formula  space group  system  method  remark  result
4H-SiC  -  Mg_Si–Ti_Si complex, 4H polytype, charge 0, spin 1, on the quasi-cubic site of Si and the quasi-cubic site of Si, about C1 symmetry, nucleus: C with 3 Si at 1.84 to 1.87 Å and 1 Mg at 2.14 Å, 3.5 Å from the atom with the most spin  DD-PBE0 on HSE06 geometries  the ground state is unsure  ¹³C Fermi contact term a 15.4 MHz; axial component b of the carbon-13 hyperfine tensor (A∥ = a + 2b) 19.9 MHz; Voronoi atomic spin population ρ 0.421 electrons
C  Fd-3m  Co on C's site, charge -2, spin 3/2, about Td symmetry, nucleus: C with 4 C at 1.52 to 1.55 Å, 3.92 Å from the atom with the most spin, mean of 12 alike  r2SCAN on HSE06 geometries  in a test radical the isotropic part was over 25% off the all-electron value  ¹³C Fermi contact term a 10.0 MHz; axial component b of the carbon-13 hyperfine tensor (A∥ = a + 2b) 0.85 MHz